crystal & symmetry & case & method & remark & result \\
\hline
IrPTe & Pmn2$_1$ & - & r²SCAN & - & transverse speed of sound in a polycrystal 3.113 km/s; elastic Debye temperature 383.5 K \\
AuCdTi$_4$ & Pmmn & - & GAM & - & volume 18.1 Å³ per atom \\
CoIrFe$_4$Ge$_2$ & P$\bar{4}$m2 & - & GGA-PBEsol & - & formation energy -0.16 eV per atom \\
orthorhombic ZnSiN$_2$ & Pna2$_1$ & - & HSE & - & volume 10.3 Å³ per atom \\
YBa$_5$C$_6$ & C2/m & pressurized to 3 GPa & MACE-MPA-0 (machine-learned potential) & - & volume 23.0 Å³ per atom \\
CrPt6Au & P4/mmm & spins alternating (110) planes & r²SCAN & doubtful & energy relative to the ferromagnetic start -33.46 meV per Cr atom \\
Co$_4$VHf$_3$ & P4/mmm & - & HISS & - & density of states within about 0.2 eV of the Fermi level 0.236 states/eV per atom; spin polarisation near the Fermi level 70.86 %; largest spin moment on one atom 1.681 μB \\
Ti3RuZn2 & P4/mmm & +1% uniaxial strain along [001] & r²SCAN & - & density of states within about 0.2 eV of the Fermi level 0.415 states/eV per atom; energy relative to the unstrained cell 0.405 meV/atom; uniaxial stress, positive in tension 1.067 GPa \\
CoSr$_2$H$_5$ & I4mm & - & mTASK & - & hole mass (harmonic mean over directions) 1.630 m_e \\
TiF$_3$Cl & Pm$\bar{3}$m & - & LDA & - & formation energy -2.63 eV per atom \\
Sn5STe4 & R-3m & +2% biaxial strain in the (10-10) plane & r²SCAN & - & energy relative to the unstrained cell 5.673 meV/atom; mean in-plane stress, positive in tension 1.467 GPa \\
Cd$_4$PbSe$_5$ & Imm2 & - & PET-MAD-S 1.6 (machine-learned potential) & - & lowest optical phonon at the zone centre (negative if imaginary) 16.41 cm⁻¹ \\
ordered Rh$_5$Sn$_{0.5}$Ge$_{2.5}$ & Pm & (001) plane strained biaxially by -1.5% & r²SCAN & - & density of states within about 0.4 eV of the Fermi level 0.508 states/eV per atom; energy relative to the unstrained cell 5.308 meV/atom; mean in-plane stress, positive in tension -3.878 GPa \\
VPbO$_3$ & P2$_1$/m & - & PBEsol+SOC & - & largest spin moment on one atom 0.972 μB; largest orbital moment on one atom, in size 0.021 μB \\
CuZn$_5$SiO$_8$ & Immm & - & r²SCAN & - & volume 10.1 Å³ per atom \\
Ni$_2$Pt & P$\bar{3}$m1 & - & GGA-PBEsol & - & formation energy 0.01 eV per atom \\